DFT results

crystal, symmetry, case, functional, remark, result
CdTa2Mo, P4/mmm, on the lattice of CdZr2Mo, r2SCAN meta-GGA, doubtful, mean Fermi speed 2.496 10⁵ m/s
ZrZnPbAl, Pmmm, "-2.4% biaxial strain parallel to (001), zero out-of-plane strain", GGA-PBEsol, doubtful, mean Fermi speed 5.815 10⁵ m/s
Lu2ZnSi, P4/mmm, -, r2SCAN meta-GGA, -, mean Fermi speed 4.933 10⁵ m/s
Ti3Sn, Pm-3m, -, OFR2, doubtful, mean Fermi speed 1.849 10⁵ m/s
Cu3Au-type PtCu3, -, -, r²SCAN-L, doubtful, mean Fermi speed 5.480 10⁵ m/s
WC-type zirconium monotelluride, -, +1.5% strain applied along the [1-100] axis, GGA-PBEsol, -, mean Fermi speed 2.830 10⁵ m/s; total energy per atom referenced to zero strain 1.470 meV/atom; uniaxial stress σ (positive in tension) 1.388 GPa
AuCu3-type uranium trialuminide, -, +1.5% strain applied along the [001] axis, DFT-LDA, not the ground state; doubtful, mean Fermi speed 1.901 10⁵ m/s
ZrIr2Co, P4/mmm, -2.4% biaxial strain in the (100) plane, WC, -, mean Fermi speed 3.986 10⁵ m/s
LiO (lithium peroxide), P6_3/mmc, starting from the wurtzite structure, MS2, doubtful, mean Fermi speed 1.931 10⁵ m/s
Ti3In, P4/mmm, -, r2SCAN meta-GGA, doubtful, mean Fermi speed 2.471 10⁵ m/s
PdTe2 (palladium ditelluride), P-3m1, sheared by +0.75% between the [0001] and [1-100] axes, r²SCAN+SOC, doubtful, mean Fermi speed 5.919 10⁵ m/s
Eu2STe, P4/mmm, -, GGA-PBEsol, -, mean Fermi speed 0.582 10⁵ m/s; spin polarisation near the Fermi level 94.64 %; highest spin moment of any atom 6.581 Bohr magnetons
Nb3In, P4/mmm, -, r2SCAN meta-GGA, doubtful, mean Fermi speed 3.260 10⁵ m/s
NbAu2, P6/mmm, -4.5% biaxial strain in the (11-20) plane, DFT-LDA, doubtful, mean Fermi speed 5.410 10⁵ m/s
BaZrN2, R-3m, "+1.6% biaxial strain parallel to (10-10), zero out-of-plane strain", DFT-LDA, -, mean Fermi speed 3.036 10⁵ m/s
CsCl-type iron monosilicide, -, -1.5% strain applied along the [001] axis, r2SCAN meta-GGA, doubtful, mean Fermi speed 1.504 10⁵ m/s
RbPrSe2, R-3m, under an applied pressure of 2 GPa, GGA-PBEsol, -, mean Fermi speed 0.449 10⁵ m/s; spin polarisation near the Fermi level 100 %; highest spin moment of any atom 1.924 Bohr magnetons
PdAuGa2, P4/mmm, -, DFT-LDA, doubtful, mean Fermi speed 9.371 10⁵ m/s
α-tantalum hemicarbide, P-3m1, "-4.5% biaxial strain parallel to (10-10), zero out-of-plane strain", DFT-LDA, doubtful, mean Fermi speed 3.904 10⁵ m/s
L12 Pt3Ag, -, "[110] axis strained by +1%, remaining dimensions unchanged", WC, -, mean Fermi speed 4.128 10⁵ m/s
LiNbPt2, P4/mmm, -, HSE06 hybrid DFT, doubtful, mean Fermi speed 8.245 10⁵ m/s
CaIn2Sb, P4/mmm, -, HSE06 hybrid DFT, doubtful, mean Fermi speed 7.589 10⁵ m/s
IrPd3, Pm-3m, -, DFT-LDA, doubtful, mean Fermi speed 3.351 10⁵ m/s
VAu, R-3m, -, GGA-PBEsol, -, mean Fermi speed 3.315 10⁵ m/s; structural energy difference relative to the P21/m form 183.9 meV/atom
RuSi, P63/mmc, -, TM, doubtful, mean Fermi speed 2.657 10⁵ m/s
L10 AuCu, -, "[110] axis strained by +1.6%, remaining dimensions unchanged", rev-vdW-DF2, doubtful, mean Fermi speed 9.148 10⁵ m/s
ZrPo, P63/mmc, +0.5% uniaxial strain along [1-100], GGA-PBEsol, doubtful, mean Fermi speed 3.546 10⁵ m/s
RuPtNiAl, F-43m, -, rVV10, -, mean Fermi speed 1.481 10⁵ m/s